Simulation summary

Within PBEsol, Ag₄Au (#87) is found to have an incompressibility of 129 GPa.
Within PBEsol, an Ir dopant on a Pt site in L10 CoPt (dopant: Ir, 25%) is found to have a unit-cell parameter a of 2.655 angstrom, a lattice parameter c of 3.630 angstrom, an average nearest-neighbor distance at the 12-coordinate dopant site of 2.626 angstrom and a relative change in mean atomic volume of -1.126 %.
a MgO₅Si₂(001) slab (#63) (14.4 Å thick film) was studied in HSE12s (remark: doubtful: it includes the strain energy of another functional's geometry), where its surface energy equals 0.93 J/m².
Within PET-OMat-S (machine-learned potential), a neutral missing K atom in Au₃CsK₂Sb₂ (#166) (supercell size: 32 atoms, reference: pure elements) is found to have a defect formation energy of 1.03 eV.
Rb3NaAu2BiSb (Pm) was studied in HSE06, where its unit-cell parameter a equals 6.475 angstrom, its b lattice parameter equals 6.686 angstrom, its lattice parameter c equals 7.023 angstrom, its density equals 5.733 g cm⁻³, its ⟨dNN⟩ equals 3.140 angstrom and its average distance from Sb to its 2 nearest neighbors equals 2.659 angstrom.
Within r2SCAN, a MoNiP₂Sr(100) slab (#119) (3.9 Å thick film) is found to have a total magnetic moment per atom of 0.40 Bohr magnetons per atom.
Within HSE06, a neutral missing Ga atom in Br₄CuGa (#82) (supercell size: 30 atoms, reference: pure elements) is found to have a defect formation energy of 5.52 eV.
Within r2SCAN, an AgPt₈(100) slab (#139) (20.2 Å thick film) is found to have a ⟨dNN⟩ of 2.704 angstrom, a separation of the film's two opposite outermost atomic planes of 18.72 angstrom and a minimum distance between any two atoms of 2.664 angstrom.
AuSn5P4 (I4/mmm) was studied in HSE06, where its electronic DOS in a window of about ±0.2 eV centered on the Fermi energy equals 0.349 states/eV per atom.
Within MVS, an isolated sheet of Ge₂S₃Se₅Sn₂ (#6) (2-layer stack) (remark: doubtful) is found to have a conduction band minimum below the vacuum level of 5.68 eV.
FeKS₃ (#166) was studied in PET-OMat-S (machine-learned potential), where its formation enthalpy equals -0.50 eV/atom.
Co₂Ge₃MoTi₃ (#38) was studied in BEEF-vdW, where its electronic DOS in a window of about ±0.4 eV centered on the Fermi energy equals 0.671 states/eV per atom.
Within HSE06, an AlIrMgTi(110) slab (#216) (4.4 Å thick film) is found to have a conduction band minimum below the vacuum level of 3.96 eV.
Within HSE06, AuHf₃N (#221) is found to have a calculated band gap of 0.00 eV.
a Pd₂Te₃(10-10) slab (#164) (14.2 Å thick film) was studied in HISS, where its electronic DOS in a window of about ±0.2 eV centered on the Fermi energy equals 0.211 states/eV per atom.
A N dopant on an O site in tetragonal CuO₂Sr (1 of 16 replaced) was studied in PBEsol, where its substitutional energy equals 4.39 eV.